First-principles data

Formula, Symmetry, Case, Method, θ_D from elastic constants [K]
Cu4Ba2SrCaBi4, "C2/m, No. 12", -, GGA-PBEsol, 215.9
HfAu4Zn, "C2/m, No. 12", -, r²SCAN, 205.2
WTaMoCo5, "Cm, No. 8", -, r²SCAN, 380.0
InB3P3As, "Cm, No. 8", -, PET-OMat-S (machine-learned potential), 495.9
Ti2HfMoC4, "C2/m, No. 12", -, r²SCAN, 744.3
Mg2AgGaSeS3, "Cm, No. 8", -, r²SCAN, 278.2
Ni3Au2Ga2, R-3m, -, GGA-PBEsol, 254.0
ZrTiNi2Si2, "P-4m2, No. 115", constrained to the ZrTiPt2Si2 lattice, N12, 443.1
VAu, "P4/mmm, No. 123", -, GGA-PBEsol, 319.4
RaSrSTe, "R3m, No. 160", constrained to the BaSrSTe lattice, HSE, 207.4
Ir4SiGe, "Pmn2_1, No. 31", constrained to the Co4SiGe lattice, GGA-PBEsol, 551.9
Ca2Se3, "P-1, No. 2", -, HSE, 248.7